Calculated properties

formula	system	functional	remark	result
pseudomorphic Ge on Si(001)	Si atom (bonded to 1 H at 1.65 Å, 2 Si at 2.33 Å and 2 Ge at 2.37 to 2.57 Å; bonded to the added H; 1.0 Å into the Si from the interface) at interstitial H (charge -1; 1.9 Å into the Si from the interface) in a stack	r²SCAN ΔSCF on HSE06 geometries	atoms' shifts narrowly missed their lab check; one small model of the interface; the frozen core made Si's shifts 12% too large in test molecules	Si 2p core-level shift (CLS) referenced to the same atom in the defect-free cell -0.41 eV
Si(001)–SiO2 interface model 3	Si atom (bonded to 1 H at 1.47 Å and 3 Si at 2.32 to 2.33 Å; bonded to the added H; 2.1 Å into the Si from the interface) at a Si vacancy with added 3 H (charge -1; 3.3 Å into the Si from the interface) in a stack	HSE06 ΔSCF	atoms' shifts narrowly missed their lab check; one small model of the interface; the frozen core made Si's shifts 12% too large in test molecules	Si 2p core-level shift relative to the mean binding energy inside defect-free Si -0.57 eV
SiO2 on Si0.75Ge0.25(001) strained to Si	Si atom (bonded to 3 Si at 2.33 to 2.34 Å and 1 Ge at 2.39 Å; 2.9 Å from the defect's centre; 7.8 Å into the Si0.75Ge0.25 from the interface) at interstitial H (charge +1; 8.1 Å into the Si0.75Ge0.25 from the interface) in a stack	PBEsol ΔSCF on HSE06 geometries	atoms' shifts narrowly missed their lab check; one small model of the interface; the alloy is an ordered stand-in; the frozen core made Si's shifts 12% too large in test molecules	Si 2p BE shift (reference: mean line position inside defect-free Si0.75Ge0.25) 0.26 eV; Si 2p ΔBE (initial-state part, ref. mean BE inside Si0.75Ge0.25 without the defect) 0.26 eV; screening contribution to the Si 2p core-level shift, referenced to the average inside the Si0.75Ge0.25 without the defect 0.00 eV
Si(001) with an overlayer of Si4O5N2	Si atom (bonded to 1 H at 1.47 Å, 2 O at 1.61 to 1.62 Å and 1 N at 1.72 Å; 1.9 Å from the defect's centre; 4.6 Å into the amorphous Si4O5N2 from the other interface) at an O vacancy (charge +1; spin moment 1 μB; 4.7 Å into the amorphous Si4O5N2 from the interface) in a stack	r²SCAN ΔSCF on HSE06 geometries	atoms' shifts narrowly missed their lab check; one small model of the interface; the mean of any spin-split line; atoms move off their sites; a bond of the stack has broken; the frozen core made Si's shifts 12% too large in test molecules; includes this model's interface dipole	Si 2p core-level shift relative to the mean binding energy inside defect-free Si 3.44 eV